Q: What does DFT-HSE06 give for Hf3Nb2Mo3C4 (space group P3m1)?
A: The DOS within ~0.4 eV of E_F is 0.546 states/eV per atom.

Q: What does PBEsol+DMFT give for Ni incorporated on the Cu sublattice (4-fold site) in SrCu7O12 (space group Im-3) (1 in 14)?
A: The maximum long-time d-shell magnetic moment in the paramagnetic phase is 1.161 μ_B and the maximum instantaneous local moment of a d shell is 1.536 μ_B.

Q: What does DFT (LDA) give for a (100)-cut slab of Sr2RhCuO6 (about 10 Å thick)?
A: The total magnetic moment per atom is 0.18 μB per atom.

Q: What does DFT-PBEsol give for a neutral Sn vacancy defect in ZnSnSiO5 (space group Amm2) (48-atom cell)?
A: The average outward movement of the atoms coordinating the defect site is 0.123 Å and the maximum host-atom displacement is 0.427 Å.

Task: estimate the DFT-PBEsol result for Zn incorporated on the Pd sublattice in Ta3Pd (space group Pm-3n) (1 in 8).
Answer: DOS within ~0.4 eV of E_F 0.950 states/eV per atom

Q: What does PBEsol+DMFT give for a neutral Ge-on-Hf antisite (site 2 of 2) in Hf2TiGeO8 (space group P2) (36-atom cell)?
A: The maximum long-time d-shell magnetic moment in the paramagnetic phase is 0.036 μ_B and the maximum instantaneous local moment of a d shell is 1.154 μ_B.

Task: estimate the DFT-r2SCAN result for Au incorporated on the Zn sublattice (site 2 of 2) in CdZn2S3 (space group P6_3mc) (1 in 16) (remark: doubtful: the moment doesn't fit the electron count, so bands are partly filled on this k-mesh).
Answer: M_tot per cell 0.778 μ_B and maximum local spin moment 0.203 μ_B

Task: estimate the DFT-r2SCAN result for Sn3Ge2Si (space group Cm).
Answer: mean atomic volume 28.1 Å3/atom

Task: estimate the DFT-PBEsol result for Pt2Au (100) (space group I4/mmm) (8.4 Å film).
Answer: average nearest-neighbor distance 2.672 Å, film thickness measured between the outermost atomic centers 6.856 Å and separation of the closest pair of atoms 2.613 Å

Q: What does DFT-PBEsol give for a (11-20)-cut slab of PtNiO2 (about 7 Å thick (on the ordered crystal's own axes)) (remark: not the ground state)?
A: The workfunction is 4.78 eV.

Task: estimate the AM05 result for a neutral Ga vacancy defect (site 4 of 5) in In2Ga5AlP8 (space group P3m1) (48-atom cell).
Answer: maximum local spin moment 0.485 μ_B

Q: What does DFT-PBEsol give for SrAu2ZnSn (100) (space group I-4m2) (11.0 Å film)?
A: The workfunction is 3.88 eV.

Q: What does DFT-HSE06 give for In8P5As2Sb (space group Amm2)?
A: The E_form is -0.31 eV/atom.

Task: estimate the HISS result for RhNbO4 (001) (space group P2/c) (10.2 Å film).
Answer: valence band maximum below the vacuum level 7.66 eV

Task: estimate the DFT-r2SCAN result for CoRu3Ni4Si4 (space group Pm).
Answer: density 8.476 g cm⁻³, average nearest-neighbor distance 2.304 Å, unit-cell parameter a 5.434 Å, lattice parameter b 3.685 Å, cell length c 6.939 Å and conventional unit-cell parameter β 90.27 °

Q: What does DFT-r2SCAN give for ordered CoSe1.75S0.25 (space group R3)?
A: The density is 7.137 g cm⁻³, the average nearest-neighbor distance is 2.365 Å, the unit-cell parameter a is 8.111 Å, the cell length c is 10.05 Å, the mean separation ⟨d⟩ between sulfur and its 4 closest neighbors is 2.371 Å and the mean separation ⟨d⟩ between selenium and its 4 closest neighbors is 2.427 Å.